Relaxed structures from a DFT study of a Mo vacancy near the interface of amorphous HfO2 on monolayer MoS2

They can include metastable forms and reference structures, such as a clean host or a free molecule. Learned potentials proposed many of the starting structures, and made any amorphous part.

A periodic cell (H16Hf92Mo31O192S64, charge +4), relaxed in HSE06+D3(BJ):
395
Lattice="12.6898 10.9897 0 -12.6898 10.9897 0 0 0 19.6023" pbc="T T T"
S 1.321 1.438 1.455
S -3.364 4.12 1.467
S -0.175 4.156 1.487
S 1.485 6.846 1.538
S -4.936 6.873 1.489
S -1.725 6.873 1.465
S -3.301 9.648 1.514
S -0.097 9.625 1.492
S 9.383 9.607 1.534
S 7.727 12.344 1.497
S -4.891 12.389 1.547
S -1.701 12.389 1.537
S 1.456 12.371 1.545
S 4.581 12.358 1.548
S 10.888 12.372 1.496
S 6.155 15.1 1.518
S -1.708 17.866 1.541
S 4.581 6.843 1.618
S 7.757 6.851 1.556
S -6.52 9.642 1.58
S 3.05 9.612 1.55
S 6.175 9.593 1.565
S -6.517 15.103 1.613
S -3.308 15.119 1.558
S -0.125 15.124 1.558
S 3.014 15.112 1.586
S 4.59 17.845 1.59
S 1.458 17.863 1.596
S -0.046 20.643 1.559
S 3.034 4.03 1.653
S -9.629 9.674 1.809
S -8.125 12.331 1.832
Mo -0.177 0.6 3.022
Mo -1.794 3.24 3.021
Mo -3.338 5.955 2.998
Mo -0.153 5.97 3.03
Mo -4.892 8.692 3.044
Mo -1.701 8.7 3.005
Mo 9.321 11.447 3.035
Mo 7.759 14.191 3.023
Mo 1.276 3.15 3.071
Mo -6.478 5.936 3.068
Mo 3.006 5.91 3.138
Mo 6.193 5.953 3.137
Mo -8.044 8.629 3.147
Mo 1.453 8.686 3.063
Mo 4.605 8.688 3.12
Mo 7.78 8.69 3.075
Mo -0.128 11.439 3.063
Mo 3.016 11.442 3.098
Mo 6.173 11.439 3.076
Mo -6.408 11.464 3.132
Mo -3.289 11.459 3.06
Mo -4.887 14.204 3.104
Mo -1.714 14.212 3.091
Mo 1.439 14.188 3.114
Mo 4.604 14.184 3.095
Mo -0.142 16.948 3.11
Mo 3.034 16.929 3.138
Mo -3.316 16.96 3.078
Mo -1.684 19.718 3.056
Mo -8.018 14.175 3.214
Mo 1.495 19.654 3.156
O 0.996 1.615 4.192
S -1.76 6.867 4.528
S -3.274 9.583 4.541
S -3.36 4.146 4.557
S -0.244 4.161 4.583
S -4.872 6.861 4.577
S 1.41 6.861 4.62
S 7.803 6.889 4.635
S -6.415 9.587 4.642
S -0.134 9.596 4.567
S 3.008 9.605 4.635
S 6.207 9.615 4.636
S 9.391 9.609 4.557
S 1.42 12.338 4.628
S -4.807 12.376 4.641
S -1.717 12.362 4.603
S 4.604 12.353 4.634
S 7.758 12.373 4.583
S 10.86 12.406 4.564
S -3.294 15.138 4.629
S -0.146 15.116 4.643
S 6.218 15.092 4.6
S -1.742 17.894 4.6
S -0.091 20.7 4.58
S 2.953 4.027 4.67
S 4.594 6.859 4.671
S -6.427 15.136 4.694
S 3.036 15.084 4.663
S 1.439 17.824 4.684
S 4.67 17.78 4.667
S -9.597 11.417 4.902
S -9.53 9.333 4.96
S -7.744 12.373 4.971
H -1.474 7.948 6.734
H 8.997 9.994 6.708
H -3.613 10.119 6.663
H -1.475 18.421 7.005
H -3.727 3.395 7.113
O -0.634 7.838 7.184
O 11.782 10.582 7.184
O -0.833 10.758 7.195
O 2.47 13.043 7.226
H -3.693 14.46 7.169
O -0.712 2.473 7.268
O 9.041 10.717 7.336
O -3.563 10.803 7.333
O -0.58 18.503 7.344
H 6.214 5.425 7.44
O -0.66 13.608 7.359
H 6.292 16.449 7.431
O -5.949 6.314 7.517
O 6.689 6.269 7.509
Hf 10.625 12.101 7.486
O 3.459 6.56 7.59
Hf -2.017 12.25 7.552
O 1.564 15.757 7.625
O 3.591 17.634 7.635
O 4.309 9.797 7.817
O -8.462 9.882 7.849
O -7.451 14.905 7.802
O 5.307 14.899 7.802
O 1.282 4.885 7.888
O -10.853 9.872 7.937
O 1.92 9.863 7.902
O -3.777 13.833 7.901
O 8.882 13.785 7.867
O 2.599 2.69 8.033
Hf 3.447 4.676 8.178
O 5.186 12.094 8.226
Hf -0.136 6.182 8.325
Hf 3.121 11.545 8.309
O -7.617 12.142 8.257
Hf 3.563 15.737 8.292
O -1.538 4.835 8.396
Hf 0.004 9.527 8.448
Hf -9.694 11.61 8.366
Hf 1.018 13.844 8.36
O -1.737 16.029 8.371
Hf -0.084 20.282 8.393
O 7.514 8.936 8.54
O -5.155 8.998 8.471
Hf 0.607 3.021 8.607
Hf 3.199 8.236 8.564
Hf -9.491 8.271 8.602
Hf 6.588 13.612 8.633
Hf 0.057 16.815 8.577
Hf -6.157 13.616 8.677
Hf 5.98 10.234 8.826
Hf -6.75 10.252 8.82
O 1.155 7.695 8.94
O 1.24 18.56 9.031
Hf -5.484 7.054 9.24
O -5.254 11.696 9.205
O 7.502 11.663 9.248
O 0.999 1.157 9.259
Hf 7.12 6.983 9.251
O 1.001 12.057 9.285
O -3.543 6.371 9.371
O -1.988 8.818 9.409
Hf -3.594 10.037 9.379
Hf 9.078 10.025 9.426
O -2.225 11.679 9.428
O 10.456 11.678 9.395
O -1.999 19.818 9.402
O 5.181 7.961 9.525
O -7.407 8.087 9.515
O -3.654 17.422 9.484
Hf -3.092 4.342 9.641
O 2.935 14.19 9.589
O -5.272 15.389 9.572
Hf -3.124 15.405 9.643
O 7.484 15.391 9.556
O 0.512 15.24 9.876
O 3.631 5.137 10.128
O 3.7 16.523 10.177
O -0.435 6.419 10.334
O 3.17 11.133 10.302
O -9.541 11.243 10.29
O 0.42 20.743 10.34
O -1.396 3.139 10.429
O 0.434 9.717 10.434
O 1.057 3.772 10.456
O -6.809 13.529 10.531
O 5.998 13.529 10.511
O -0.489 17.544 10.461
O -1.625 14.183 10.593
O 2.951 8.114 10.656
O -6.937 10.574 10.748
O 3.042 19.319 10.705
O -4.245 8.486 10.817
O 5.814 10.54 10.761
Hf -2.504 7.303 10.921
O 8.464 8.564 10.889
O -4.178 13.615 10.992
O 8.672 13.696 10.952
Hf -2.484 18.335 10.956
O -6.217 6.231 11.052
O 6.384 6.184 11.078
Hf -8.088 7.012 11.249
Hf 0.846 7.887 11.158
Hf -11.542 11.526 11.191
Hf 1.179 11.518 11.212
Hf 0.846 18.975 11.171
Hf 4.496 6.873 11.259
O -3.858 10.906 11.266
O 8.918 10.963 11.309
Hf -2.407 12.548 11.31
Hf 10.352 12.558 11.28
O -2.389 5.268 11.36
Hf 7.125 12.041 11.399
Hf -5.615 12.053 11.418
O -2.435 16.337 11.392
Hf 2.968 14.973 11.475
Hf -5.918 15.137 11.587
Hf 6.843 15.163 11.56
Hf -0.496 15.661 11.64
Hf 2.78 3.987 11.693
Hf -0.431 4.635 11.684
Hf -8.662 10.213 11.855
Hf 4.067 10.222 11.866
O 1.486 5.557 12.029
O 1.512 16.365 11.964
O -1.055 8.144 12.076
O 1.805 13.292 12.102
O -1.05 19.275 12.124
O -0.616 0.789 12.195
O -0.65 11.772 12.185
O 1.996 2.15 12.266
O 4.913 15.194 12.301
O 4.843 4.229 12.37
O 5.114 8.519 12.406
O -7.502 8.617 12.473
O -10.636 10.243 12.457
O 2.127 10.271 12.494
Hf -4.428 9.298 12.735
Hf 8.295 9.306 12.783
O -4.486 4.701 13.024
O -3.41 7.39 12.968
O 1.485 7.927 13.028
O -8.124 11.62 13.028
O 4.607 11.666 12.989
O -5.835 13.415 13.034
O 6.942 13.42 12.995
O -4.536 15.679 13.027
O -3.39 18.396 13.006
O 1.535 18.869 13.003
O 7.136 10.87 13.147
O 3.777 17.517 13.092
O 3.727 6.509 13.152
O -5.555 10.876 13.163
O -2.903 12.679 13.279
O 9.857 12.722 13.258
O -0.29 3.555 13.354
O -0.378 14.573 13.367
O -2.722 9.826 13.471
O 9.981 9.849 13.535
O -0.487 17.147 13.625
O 2.716 4.086 13.746
O -0.489 6.144 13.704
O 2.806 15.017 13.689
Hf -1.64 7.962 14.039
Hf 1.805 17.062 13.963
Hf 1.747 6.131 14.056
Hf -1.509 11.368 14.122
Hf 11.186 11.361 14.141
Hf 1.33 13.6 14.143
Hf -1.603 18.939 14.067
Hf 1.357 2.535 14.23
O -6.646 5.962 14.185
O 6.013 5.965 14.228
Hf -7.671 7.735 14.314
Hf 5.01 7.748 14.305
Hf -4.148 14.027 14.275
Hf 8.582 14.036 14.266
Hf -4.62 6.308 14.397
O -5.5 8.33 14.364
O 7.166 8.324 14.35
Hf 1.604 9.487 14.378
Hf -6.78 11.905 14.44
Hf 5.943 11.909 14.43
Hf 4.661 15.469 14.44
Hf -4.63 17.289 14.395
Hf 1.62 20.433 14.378
Hf 4.63 4.507 14.493
O -0.437 9.612 14.482
O -0.41 20.598 14.533
O -10.941 11.5 14.722
O 1.709 11.546 14.667
O -9.114 9.108 14.829
O 3.557 9.105 14.824
O -2.663 6.228 15.143
O 4.817 13.502 15.128
Hf -1.107 15.784 15.146
O -2.688 17.166 15.129
Hf -1.109 4.814 15.247
O -7.914 13.505 15.151
O -0.237 12.761 15.339
O 0.955 15.564 15.307
O -0.221 1.732 15.368
O -2.459 3.285 15.446
O 0.931 4.573 15.389
O 1.297 7.585 15.397
O -2.492 14.276 15.432
O 3.473 16.864 15.443
O 1.376 18.531 15.351
O -4.834 4.556 15.507
O 3.423 5.876 15.506
O -5.166 12.808 15.531
O 7.56 12.804 15.508
O -4.869 15.539 15.515
O 5.718 10.34 15.639
O -6.97 10.343 15.675
O -2.496 11.546 15.798
O 10.202 11.539 15.815
O -2.709 8.741 15.867
O 9.969 8.718 15.872
O 2.272 13.592 16.104
O 2.263 2.586 16.153
O -7.427 7.832 16.34
O 5.243 7.847 16.34
O -0.692 17.566 16.364
O -0.694 6.505 16.529
O -4.831 6.969 16.47
O 7.85 6.967 16.463
Hf -5.61 8.936 16.555
Hf 7.059 8.929 16.559
O 1.651 9.697 16.645
O -7.412 15.517 16.62
O 5.304 15.515 16.589
O -11.03 9.655 16.655
Hf 1.287 11.729 16.717
Hf -8.779 9.508 16.842
Hf 3.891 9.521 16.835
Hf -11.396 11.68 16.76
Hf -1.455 13.102 17.018
Hf -1.446 2.072 17.054
Hf -2.507 7.153 17.12
O 8.089 10.538 17.146
Hf -8.449 13.441 17.123
Hf 4.245 13.447 17.086
O -0.847 15.097 17.134
Hf -2.503 18.107 17.098
O -0.858 4.055 17.214
O -4.601 10.554 17.16
Hf 0.832 18.715 17.224
Hf 1.221 3.986 17.341
Hf -5.475 5.093 17.314
Hf 0.828 7.747 17.283
Hf -2.417 10.219 17.342
Hf 10.265 10.179 17.346
O -9.34 11.513 17.332
O 3.349 11.536 17.297
Hf 1.233 14.987 17.278
Hf -5.487 16.089 17.324
O -0.614 11.146 17.409
O 12.076 11.101 17.437
Hf 3.817 16.981 17.425
Hf 3.793 5.994 17.475
Hf -4.934 12.571 17.496
Hf 7.766 12.56 17.483
O 3.063 7.93 17.809
O 1.636 16.922 17.842
O 3.096 18.901 17.809
O 1.641 5.931 17.893
O -1.059 8.501 17.941
O 5.824 12.57 17.904
O -1.06 19.429 17.943
O 0.556 2.194 18.041
O -6.875 12.573 17.954
O 0.551 13.227 18.007
O 3.263 15.001 18.031
O 3.253 3.996 18.076
O -7.017 9.448 18.144
O 5.65 9.485 18.125
O 7.832 14.445 18.126
O -3.509 5.683 18.221
O -2.942 12.302 18.181
O 9.75 12.269 18.2
O -4.881 14.455 18.152
O -3.521 16.671 18.232
O -3.703 8.548 18.255
O 8.993 8.527 18.252
O -7.012 6.136 18.514
O 5.676 6.134 18.527
H -6.833 10.331 18.487
H 5.834 10.372 18.461
H -3.119 4.878 18.57
H -3.155 15.86 18.594
H -6.851 7.016 18.866
H 5.84 6.976 18.958
H -3.829 8.403 19.192
H 8.892 8.367 19.19

A periodic cell (H16Hf92Mo31O192S64, charge +3, net moment 1 μB), relaxed in HSE06+D3(BJ):
395
Lattice="12.6898 10.9897 0 -12.6898 10.9897 0 0 0 19.6023" pbc="T T T"
S 1.212 1.52 1.396
S -3.395 4.158 1.475
S -0.214 4.203 1.486
S -4.961 6.911 1.504
S -1.753 6.909 1.469
S 1.464 6.875 1.539
S 3.03 9.644 1.548
S 9.365 9.641 1.534
S -3.326 9.687 1.526
S -0.119 9.66 1.495
S -1.727 12.424 1.547
S 1.435 12.407 1.548
S 4.559 12.394 1.549
S 7.699 12.379 1.499
S 10.843 12.413 1.496
S 6.13 15.139 1.525
S -1.723 17.9 1.542
S -0.058 20.69 1.55
S 3.007 4.05 1.647
S 4.564 6.868 1.615
S 7.74 6.879 1.557
S 6.155 9.626 1.565
S -6.533 9.673 1.617
S -4.942 12.405 1.575
S -6.537 15.121 1.622
S -3.33 15.146 1.569
S -0.145 15.16 1.564
S 2.995 15.155 1.592
S 1.447 17.906 1.6
S 4.57 17.921 1.612
S -9.653 9.775 1.867
S -8.209 12.334 1.905
Mo -0.209 0.641 3.004
Mo -1.826 3.277 3.023
Mo -3.361 5.989 3.007
Mo -0.18 6.007 3.033
Mo -1.721 8.735 3.008
Mo 9.291 11.482 3.038
Mo 7.731 14.225 3.03
Mo 1.245 3.188 3.055
Mo 2.988 5.936 3.133
Mo -6.505 5.969 3.079
Mo 6.172 5.981 3.138
Mo -4.904 8.723 3.068
Mo 1.435 8.718 3.06
Mo 4.585 8.716 3.117
Mo 7.761 8.722 3.072
Mo -3.31 11.496 3.073
Mo -0.148 11.474 3.066
Mo 2.995 11.474 3.097
Mo 6.148 11.471 3.077
Mo -4.909 14.234 3.117
Mo -1.733 14.246 3.099
Mo 1.42 14.224 3.116
Mo 4.582 14.219 3.099
Mo -3.332 16.993 3.081
Mo -0.157 16.988 3.112
Mo 3.016 16.972 3.144
Mo 1.498 19.701 3.149
Mo -1.698 19.754 3.051
Mo -8.027 8.695 3.203
Mo -6.433 11.458 3.194
Mo -8.038 14.186 3.214
O 0.983 1.643 4.151
S -1.782 6.904 4.533
S -3.387 4.178 4.564
S -0.266 4.195 4.58
S -4.893 6.883 4.588
S 1.395 6.89 4.616
S 7.783 6.922 4.633
S -3.281 9.62 4.551
S -0.148 9.627 4.565
S 2.989 9.635 4.63
S 6.186 9.644 4.633
S 9.374 9.639 4.552
S -1.734 12.396 4.611
S 1.402 12.372 4.627
S 4.58 12.384 4.634
S 7.729 12.404 4.588
S 10.835 12.437 4.564
S 6.191 15.124 4.608
S -3.312 15.175 4.636
S -0.162 15.155 4.646
S -1.757 17.935 4.599
S -0.098 20.754 4.564
S 2.919 4.042 4.662
S 4.573 6.886 4.666
S -6.399 9.599 4.696
S -4.821 12.412 4.666
S 3.016 15.122 4.665
S -6.454 15.165 4.699
S 4.651 17.813 4.685
S 1.424 17.872 4.685
S -9.557 9.377 4.988
S -7.77 12.416 5.006
S -9.614 11.456 5.128
H -1.435 7.944 6.69
H 8.989 10.002 6.695
H -3.623 10.117 6.662
H -1.438 18.416 6.958
H -3.731 3.394 7.108
O -0.621 7.84 7.186
O 11.793 10.583 7.194
O -0.823 10.761 7.204
O 2.474 13.044 7.237
H -3.7 14.45 7.166
O -0.706 2.474 7.274
O 9.048 10.712 7.337
O -3.555 10.788 7.344
O -0.564 18.496 7.347
H 6.222 5.417 7.442
O -0.662 13.607 7.375
H 6.287 16.443 7.427
O -5.953 6.307 7.525
O 6.69 6.264 7.519
Hf 10.632 12.1 7.471
Hf -2.018 12.246 7.545
O 3.465 6.558 7.594
O 1.566 15.749 7.634
O 3.598 17.619 7.651
O 4.312 9.792 7.82
O -7.442 14.898 7.811
O 5.309 14.889 7.806
O 1.287 4.88 7.895
O -10.846 9.856 7.944
O -8.452 9.865 7.863
O 1.924 9.858 7.909
O -3.778 13.83 7.905
O 8.883 13.789 7.868
O 2.612 2.685 8.033
Hf 3.454 4.672 8.17
O 5.189 12.089 8.229
Hf -0.133 6.177 8.319
Hf 3.125 11.541 8.312
Hf -9.682 11.597 8.345
O -7.607 12.13 8.26
Hf 3.564 15.724 8.295
O -1.546 4.843 8.387
Hf 1.019 13.838 8.369
O -1.732 16.024 8.377
Hf -0.077 20.275 8.392
O 7.518 8.933 8.537
O -5.15 8.988 8.479
Hf 0.007 9.523 8.451
Hf 0.624 3.011 8.604
Hf 3.201 8.232 8.565
Hf -9.486 8.259 8.608
Hf 6.593 13.607 8.633
Hf 0.061 16.809 8.579
Hf -6.149 13.607 8.675
Hf -6.742 10.243 8.824
Hf 5.984 10.23 8.825
O 1.159 7.688 8.944
O 1.245 18.548 9.041
Hf -5.484 7.044 9.244
O -5.246 11.688 9.21
O 7.505 11.659 9.246
O 1.01 1.146 9.251
Hf 7.125 6.984 9.254
O 1.006 12.049 9.292
O -3.542 6.368 9.375
O -1.981 8.813 9.416
Hf -3.587 10.03 9.381
Hf 9.085 10.023 9.419
O -2.225 11.677 9.427
O 10.453 11.681 9.385
O -1.995 19.813 9.404
O 5.186 7.959 9.528
O -7.402 8.075 9.526
O -3.651 17.414 9.486
Hf -3.091 4.341 9.634
O 2.939 14.18 9.599
O -5.265 15.378 9.576
Hf -3.12 15.397 9.643
O 7.484 15.39 9.558
O 0.517 15.234 9.884
O 3.635 5.131 10.125
O 3.705 16.512 10.184
O -0.433 6.411 10.331
O 3.176 11.126 10.304
O -9.534 11.229 10.283
O 0.424 20.735 10.34
O -1.394 3.139 10.422
O 0.441 9.709 10.439
O 1.06 3.759 10.457
O -6.802 13.519 10.532
O 6.003 13.523 10.512
O -0.487 17.538 10.465
O -1.621 14.178 10.598
O 2.956 8.107 10.658
O 3.047 19.308 10.712
O -4.24 8.48 10.824
O 5.822 10.535 10.761
O -6.928 10.564 10.752
Hf -2.5 7.297 10.923
O 8.465 8.558 10.884
O 8.675 13.691 10.948
O -4.172 13.607 10.997
Hf -2.48 18.329 10.954
O -6.212 6.224 11.062
O 6.39 6.177 11.077
Hf 0.85 7.876 11.157
Hf -11.531 11.518 11.182
Hf 1.185 11.51 11.216
Hf 0.851 18.968 11.173
Hf 4.501 6.865 11.257
Hf -8.084 7.001 11.255
O -3.85 10.898 11.271
O 8.923 10.957 11.304
Hf -2.401 12.54 11.31
Hf 10.358 12.554 11.271
O -2.387 5.261 11.36
Hf -5.608 12.045 11.419
Hf 7.133 12.036 11.398
O -2.432 16.332 11.393
Hf 2.971 14.967 11.481
Hf -5.913 15.128 11.586
Hf 6.846 15.156 11.562
Hf -0.493 15.656 11.643
Hf 2.785 3.981 11.688
Hf -0.428 4.629 11.678
Hf -8.658 10.205 11.85
Hf 4.074 10.214 11.866
O 1.49 5.553 12.023
O 1.514 16.36 11.97
O -1.05 8.135 12.078
O 1.809 13.283 12.108
O -1.047 19.268 12.123
O -0.61 0.786 12.184
O -0.645 11.764 12.186
O 2.007 2.141 12.261
O 4.917 15.187 12.306
O 4.847 4.223 12.367
O 5.122 8.511 12.405
O -7.5 8.61 12.476
O -10.633 10.233 12.455
O 2.136 10.264 12.497
Hf -4.423 9.291 12.739
Hf 8.296 9.298 12.779
O -4.482 4.695 13.025
O -3.405 7.382 12.972
O 1.49 7.921 13.026
O -8.12 11.607 13.03
O 4.612 11.657 12.99
O -5.831 13.407 13.035
O 6.947 13.413 12.994
O -4.53 15.67 13.027
O -3.387 18.389 13.004
O 1.539 18.861 13.006
O 3.732 6.503 13.15
O 7.142 10.865 13.146
O 3.781 17.509 13.1
O -5.548 10.869 13.166
O 9.86 12.718 13.25
O -0.283 3.55 13.346
O -2.898 12.671 13.28
O -0.375 14.567 13.37
O -2.716 9.817 13.473
O 9.983 9.842 13.528
O -0.484 17.142 13.632
O 2.72 4.081 13.74
O -0.485 6.138 13.702
O 2.808 15.01 13.693
Hf -1.636 7.955 14.043
Hf 1.806 17.055 13.969
Hf 1.752 6.126 14.053
Hf -1.504 11.36 14.124
Hf 11.19 11.356 14.13
Hf 1.332 13.594 14.146
Hf -1.603 18.934 14.065
Hf 1.362 2.527 14.222
O -6.643 5.957 14.189
O 6.018 5.957 14.224
Hf -7.666 7.732 14.319
Hf 5.016 7.74 14.304
O 7.17 8.316 14.348
Hf -4.145 14.017 14.277
Hf 8.586 14.029 14.264
Hf -4.617 6.302 14.401
O -5.496 8.322 14.367
Hf 1.61 9.479 14.378
Hf -6.776 11.895 14.442
Hf 5.948 11.902 14.431
Hf 4.663 15.466 14.446
Hf -4.625 17.281 14.394
Hf 1.622 20.425 14.377
Hf 4.634 4.5 14.491
O -0.431 9.604 14.481
O -0.408 20.594 14.526
O -10.937 11.492 14.715
O 1.713 11.539 14.667
O -9.115 9.097 14.834
O 3.563 9.098 14.822
O -2.66 6.22 15.145
O -7.91 13.498 15.146
O 4.82 13.494 15.127
O -2.683 17.161 15.129
Hf -1.105 4.809 15.242
Hf -1.105 15.777 15.153
O -0.234 12.751 15.339
O 0.957 15.556 15.311
O -0.219 1.725 15.353
O -2.453 3.279 15.437
O 0.935 4.569 15.383
O 1.305 7.578 15.395
O -2.489 14.268 15.433
O 3.471 16.855 15.45
O 1.367 18.524 15.354
O -4.831 4.549 15.508
O 3.428 5.869 15.503
O -5.16 12.798 15.532
O 7.564 12.798 15.508
O -4.865 15.531 15.512
O 5.723 10.331 15.636
O -6.969 10.329 15.672
O -2.492 11.535 15.797
O 10.205 11.532 15.803
O -2.699 8.731 15.868
O 9.973 8.71 15.866
O 2.267 2.58 16.142
O 2.275 13.584 16.104
O -7.428 7.822 16.345
O 5.249 7.839 16.338
O -0.69 17.546 16.385
O -0.688 6.503 16.521
O -4.827 6.963 16.473
O 7.855 6.958 16.46
Hf -5.613 8.926 16.567
Hf 7.065 8.919 16.562
O 1.657 9.689 16.644
O -7.407 15.511 16.613
O 5.306 15.509 16.586
O -11.03 9.649 16.653
Hf 1.293 11.72 16.717
Hf -8.78 9.5 16.846
Hf 3.897 9.514 16.834
Hf -11.394 11.674 16.751
Hf -1.442 2.067 17.044
Hf -1.451 13.091 17.02
Hf -2.5 7.146 17.125
O 8.092 10.533 17.135
Hf -8.447 13.434 17.118
Hf 4.249 13.44 17.086
O -0.843 15.082 17.137
Hf -2.5 18.103 17.101
O -0.857 4.054 17.205
O -4.598 10.542 17.156
Hf 0.834 18.708 17.23
Hf 1.225 3.981 17.333
Hf -5.471 5.086 17.318
Hf 0.834 7.74 17.283
Hf -2.413 10.21 17.346
Hf 10.268 10.176 17.34
O -9.339 11.508 17.324
O 3.354 11.527 17.294
Hf 1.236 14.977 17.282
Hf -5.481 16.079 17.324
O -0.608 11.135 17.405
O 12.079 11.095 17.423
Hf 3.819 16.974 17.433
Hf 3.798 5.986 17.474
Hf -4.931 12.56 17.5
Hf 7.769 12.553 17.483
O 3.068 7.922 17.804
O 1.64 16.913 17.844
O 3.091 18.893 17.805
O 1.645 5.925 17.887
O -1.05 8.492 17.942
O -6.874 12.567 17.942
O 5.826 12.562 17.9
O -1.061 19.43 17.936
O 0.551 2.19 18.014
O 0.555 13.215 18.006
O 3.266 14.99 18.029
O 3.254 3.99 18.065
O -7.02 9.442 18.147
O 5.656 9.476 18.122
O -4.87 14.444 18.143
O 7.838 14.436 18.121
O -3.508 5.675 18.217
O 8.991 8.525 18.245
O -2.937 12.285 18.179
O 9.755 12.26 18.186
O -3.52 16.666 18.23
O -3.691 8.543 18.261
O -7.013 6.108 18.516
O 5.679 6.114 18.522
H -6.84 10.318 18.509
H 5.838 10.357 18.471
H -3.122 4.879 18.591
H -3.156 15.868 18.618
H -6.852 6.948 18.952
H 5.843 6.925 19.009
H -3.809 8.408 19.201
H 8.886 8.385 19.187
